Calculated properties

Within HSE06, a F interstitial defect complexed with Al on the Ga site in InGaZnO4 (IGZO) in P2/m (an ordered alloy) (remark: Al_Ga–F_i can rearrange into a lower defect; F_i can rearrange into a lower defect) is found to have a binding energy of the complex for EF at the VBM (energy cost of separating the pair) of 0.22 eV, a binding energy of the complex for EF at midgap (energy cost of separating the pair) of 0.15 eV, a binding energy of the complex for EF at the CBM (energy cost of separating the pair) of 0.15 eV and a binding energy of the complex for neutral defects (energy cost of separating the pair) of 0.22 eV.
N on the O site in ScVO4 (scandium vanadate) in Cmcm (site 8g at 0.24 0.98 0.25) was studied in r²SCAN with HSE06 band edges, where its PL band width W(300 K) for electron capture by the 0 state equals 0.64 eV.
A Li interstitial defect complexed with C on the O site in m-hafnium oxide was studied in r2SCAN (remark: C_O–Li_i(+5) may not be converged), where its transition level (5+/+) above Ev equals 1.83 eV.
the (101) scheelite-type SrZnF4 surface (outermost layer SrF, subsurface F, from the bulk band edges) was studied in r2SCAN, where its conduction band minimum below the vacuum level equals 1.21 eV.
The (110) surface of Cs2AgSbCl6 double perovskite in Fm-3m (ending in half a plane of Cl over Cs2AgSbCl2) was studied in r²SCAN+rVV10, where its half the trace of the surface stress tensor (tensile positive) equals 0.2 N/m.
Within r²SCAN+rVV10, the (001) In2AlAs3 surface in I-4m2 (outermost layer a half layer of In, subsurface As and In, from the bulk band edges) is found to have a conduction band minimum below the vacuum level of 3.91 eV.
Within r2SCAN, the (0001) surface of Mn3Ir in P63/mmc (ending in Mn3Ir over Mn3Ir) is found to have an electron work function of 4.56 eV.
Within r2SCAN, the (011) AsPO5 surface in P212121 (outermost layer O, subsurface O, P and 2 O) is found to have an electron work function of 8.55 eV.
Y on the Hf site complexed with Ta on the Hf site in HfZrO4 (HZO) in Pc (an ordered alloy) was studied in HSE06 (remark: some electrons of Ta_Hf–Y_Hf(-4) may be the host's own), where its transition level (−/4−) above Ev equals 5.23 eV and its transition level (−/4−) below Ec equals 0.35 eV.
Within HSE06, a random alloy of Ta1.875Ru0.125O5 in C2/c is found to have a calculated band gap of 2.65 eV.
The (11-20) surface of Mg2InSbO6 in R3 (ending in O over O and O and, on the other side, ending in O over O, O and Mg2InSb) was studied in r2SCAN, where its surface energy γ̄ (mean of top and bottom surfaces) equals 1.69 J m⁻², its energy of occupied surface states above the valence band maximum equals 0.97 eV, its empty surface state depth below EC equals 0.17 eV and its isotropic part of the mean tensile surface stress equals 1.6 N/m.
the (100) Ti2VO5 surface in C2/c (outermost layer a half layer of VO, subsurface O, from the bulk band edges) was studied in r²SCAN+U, where its IP equals 4.22 eV.